* α-AlF3(01-12) (CN = 5 site), reaction Al(tfac)2* + F* → Al vacancy + AlF(tfac)2(g) (tfac = trifluoroacetylacetonate) at a top Al atom (originally bonded to 5 F), 1.92 nm² supercell: HSE06-D3(BJ)//r2SCAN+rVV10 (remark: not checked against measurements; a state may be metastable) energy required for desorption of the etch product 4.54 eV
* one Br atom on free-standing monolayer h-BN with a four-atom hole (one N and its three neighbours): r2SCAN+rVV10 (remark: r2SCAN+rVV10 missed the one such barrier measured; bonds of the sheet break open; the top is no saddle, but the path's highest minimum; a trap on the path costs more to leave; only between two bound sites, not for getting free; leaving the opening costs more) energy barrier from its landing spot through the sheet to the opposite side 0.00 eV
* 6-atom Mg nucleus on a Ru(0001) substrate, adsorption only, no surface reaction: r2SCAN+rVV10 (remark: this method missed its lab check; the program warned about an electronic state) total energy difference, heaped or upright configuration minus flat-lying configuration 1.16 eV
* pristine RuAl(110), ordered monolayer of the carboxylic acid C13H26O2 (R-COOH → RCOO* + ½ H2, R = dodecyl), 5.32 × 10¹⁴ molecules/cm², 2 per cell: rev-vdW-DF2 (remark: r2SCAN+rVV10's magnetism here may be an artefact) number of gauche torsions along the tails, Ng 0 per cell, ⟨N_bonds⟩ (molecule–surface) 2 per molecule, bond distance between the adsorbate O and the surface Al 1.88 Å, mean molecule–substrate oxygen–ruthenium bond distance 2.12 Å
* hydroxylated bixbyite Y2O3(111), with 3.1 bridging OH per nm², F atom (in C2F3O2; bonded to C, and to Y of the surface) of the adsorbed product of the step OH* + CF3COOH → O2CCF3* + H2O, coverage 0.52 per nm²: HSE06 ΔSCF on r2SCAN+rVV10 geometries (remark: not checked against measurements; the product may have lower forms) EB(F 1s) − EB(F 1s, F bonded to C in CF3COOH gas) -1.57 eV
* AlN(0001), with three F for every four top Al atoms, F atom (bonded to H, and to Al of the surface) of intact adsorbed HF, coverage 1.00 per nm²: r2SCAN ΔSCF on r2SCAN+rVV10 geometries (remark: its lab check passed, but had no case like this; the slab has an unscreened polarization field; partly dissociated, with a bond stretched by over 18%; the slab's own field lowers the top's lines by roughly 0.55 eV against the substrate's; a bond of the surface opens) F 1s core-level binding energy (CLBE, from the surface's pre-adsorption vacuum level, aligned to one measured peak) 693.00 eV
* monoclinic indium gallium zinc oxide (InGaZnO4) [P2/m, no. 10], Tc-on-Ga substitution, Ga and Zn ordered in rows, charge +1, spin 3/2, about Cs symmetry, nucleus: Tc with 5 O at 1.89 to 2.09 Å, part of the defect and with the most spin: HSE (remark: not checked against measurements) quadrupole coupling constant CQ of ⁹⁹Tc -53.4 MHz, nuclear quadrupole coupling asymmetry η 0.19
* anatase titanium(IV) oxide [I41/amd, no. 141], pair made of a N-on-O substitution and a F-on-O substitution, net charge +1, electron spin 1/2, roughly Cs local symmetry: PBEsol on HSE06 geometries (remark: this charge is never the stable one) total net spin on fluorine atoms 0.00 electrons, total net spin on nitrogen atoms 0.74 electrons, total net spin on oxygen atoms 0.27 electrons, total net spin on titanium atoms -0.02 electrons
* oxidative addition RhH(CO)3(g) + CH3CH2I(g) → RhH(C2H5)I(CO)3(g): r2SCAN-D4//ωB97X-D3(BJ) (remark: the same calculation in ωB97M-V missed its lab check on activation energies; backside and radical paths weren't searched) activation enthalpy at 298 K relative to the separated reactants on the singlet surface 89.8 kJ/mol
* AlH3(N(CH3)3) adsorbed on Al/Ir-terminated IrAl(110) precovered with 15.6 Ir per nm², supercell area of 1.02 nm²: optB88-vdW//rev-vdW-DF2 (remark: the same calculation in rev-vdW-DF2 missed its lab check on clean surfaces; a bond is so stretched that an adsorbate may be little more than its pieces; an adsorbed state may be short-lived; it may split as it lands) adsorption energy ΔE_ads (exothermic negative) -3.87 eV
* amorphous Al2O3 surface carrying 7.2 × 10¹⁴ OH/cm², band of the bend of OH bonded to two Al (the 4th highest in wavenumber of 4 such; one mode per cell) at the reacting site after the step O-H* + HfCl4 → O-HfCl3* + HCl, 1.1 nm² surface cell: r2SCAN+rVV10 (remark: not checked against measurements; one small patch, and a learned potential made the glass; other bonds also changed, which the equation doesn't show; the product may have lower forms) integrated IR absorption intensity per cell, polarised along the surface normal 1.8 km/mol
* β-gallium sesquioxide, Au-on-Ga substitution, charge -1, spin 1/2, on the Ga site with 6 O at a mean 2.00 Å, about C1 symmetry, nucleus: Ga with 6 O at 1.94 to 2.10 Å, 3.16 Å from the atom with the most spin: DD-PBE0 on HSE06 geometries CQ(⁶⁹Ga) 14.0 MHz, net unpaired spin inside the atomic Voronoi polyhedron -0.001 electrons
* RhF6(a) → RhF5(a) + F(a) on the Rh(111) surface with a preadsorbed hydrogen density of 9.9 atoms/nm², supercell area of 1.01 nm²: r2SCAN+rVV10//rev-vdW-DF2 (remark: the same calculation in rev-vdW-DF2 missed its lab check on clean surfaces' barriers; the energy of spin polarization is rev-vdW-DF2's; the slab's lower magnetic state isn't used; it binds differently on the clean surface) ΔETS relative to the clean surface (gas-phase reference for both) 0.76 eV
* bromellite (beryllium monoxide), pair made of a Be vacancy and a B-on-Be substitution, charge -1, Cs symmetry, local vibrational mode: the only one, mainly a stretch of O-B: RPBE at r2SCAN's lattice (remark: its lab check passed, but had no case like this; may lie within the host's longitudinal optical band) ω_harm 1129 cm⁻¹
* Nb_2 on clean Si(100)-p(2×2) with buckled dimers, most stable configuration found, no reaction with the surface: r2SCAN+rVV10 (remark: this method missed its lab check; may include a change of the surface itself; the intact adatom is only metastable; rests on an intact structure that is metastable against reacting with the surface) average adatom–adatom binding energy per atom of the cluster, isolated-adatom reference (positive = attractive) 0.03 eV, binding energy of one atom to the rest of the adsorbed cluster, relative to an isolated adatom (positive if bound) 0.06 eV
* α-quartz silicon(IV) oxide, pair made of a Ga-on-Si substitution and an As-on-Si substitution, charge -1, spin 1/2, about C1 symmetry, nucleus: Ga with 4 O at 1.80 to 1.82 Å, part of the defect, 3.25 Å from the atom with the most spin: PBEsol on HSE06 geometries (remark: this charge is never the stable one; the isotropic part lacks core polarization) isotropic hf interaction constant a of ⁶⁹Ga 83.6 MHz, ⁶⁹Ga anisotropic hyperfine parameter b (A∥ = a + 2b) 3.88 MHz